DFT results

compound, space group, method, LTC in the direction of easiest heat flow at 300 K from the phonon Boltzmann equation at the r2SCAN level [W m-1 K-1]
CdAl4As4S, R3m, r2SCAN meta-GGA, 25.34